formula  theory  remark  ΔE_diss(0 K) [eV]
cleavage of free WSF⁺ into WS and F with the charge retained on the F fragment  ωB97M-V//ωB97X-D3(BJ)  not checked against measurements; a ground state's spin is unsure  14.89